At the MACE-MPA-0+D3(BJ) (machine-learned potential) level, CsNaO8BrCl in R3m shows a ΔEf of -0.77 eV per atom.
According to PET-OMat-S (machine-learned potential), Zr2PbP in P63/mmc (remark: without LO-TO splitting) has a maximum zone-center phonon frequency (no LO-TO splitting) of 381 1/cm.
At the HISS level, the Nb-In compound Nb5In3 in Cmmm (on the lattice of Hf5In3) shows a theoretical bandgap energy of 0.00 eV.
According to r2SCAN+D3(BJ), hexagonal mercury oxide (+1.5% biaxial strain in the (10-10) plane) (remark: doubtful) has an orientationally averaged effective hole mass (harmonic average) of 1.596 m₀.
At the PET-MAD-S 1.6+D3(BJ) (machine-learned potential) level, C6H22Br4N2Sn in P-1 shows a ΔEf of -0.35 eV per atom.
At the PET-MAD-S 1.6 (machine-learned potential) level, the Ti-W-Al compound Ti2WAl in P4/mmm shows a frequency of the lowest Γ-point optical mode (negative values denote imaginary frequencies) of 176.7 1/cm.
According to MACE-MPA-0 (machine-learned potential), AsTe2 in P-3m1 has a volume per atom of 28.8 Å³ per atom.
According to BEEF-vdW, lead mercury selenide (PbHg5Se6) in C2/m has a frequency of the lowest Γ-point optical mode (negative values denote imaginary frequencies) of -38.88 1/cm.